When orthorhombic InNi2 [Cmcm] is calculated with HSE06 (remark: doubtful: it includes the strain energy of another functional's geometry), the heat of formation is -0.07 eV/atom. We ran r²SCAN+D3(BJ) on NbWS2Se2 [P-3m1] and found that its heat of formation is -0.95 eV/atom.